Calculated properties

compound  space group  system  method  remark  result
Sn3Mg2Se2Te3  Immm  +1.5% biaxial strain in the (001) plane, other dimensions held  PET-MAD-S 1.6 (machine-learned potential)  -  E(ε) − E(0) 3.985 meV per atom; average of the two in-plane principal stresses (tension taken as positive) 1.472 GPa
Hf₂Te₆Ti  C2/m, monoclinic  -  r²SCAN+D3(BJ)  -  lattice parameter along the a axis 17.82 Å; unit-cell edge length b 3.898 Å; cell length c 8.278 Å; density 7.099 g cm⁻³; average nearest-neighbor distance 2.824 Å; angle β between the conventional lattice vectors a and c 107.8 degrees
GaRhZr  P6₃/mmc, hexagonal  -  DFT (PBEsol)  -  lowest zone-centre optic mode frequency (negative when imaginary) 97.46 cm⁻¹
Sr2LiO2I  R-3m  -  SevenNet-l3i5 (machine-learned potential)  -  E_form -2.20 eV per atom
Li₃O₄Sb  I4/mmm, tetragonal  lattice parameters set to Li₃UO₄ values  DFT (r2SCAN)  -  electron effective mass 0.55 mₑ
Hg₄S₂SeTe  I-42m, tetragonal  -  PET-MAD-S 1.6 (machine-learned potential)  without LO-TO splitting  highest Γ-point phonon frequency 247 cm⁻¹
C₂₈H₁₅N₅  P-1, triclinic  P = 1.5 GPa  rVV10  -  near-Fermi-level density of states (DOS, window half-width ≈ 0.4 eV) 0.097 states/eV per atom
C₂PbSiTi₄  P-6m2, hexagonal  -  r²SCAN+SOC  -  volume per atom 14.2 Å^3/atom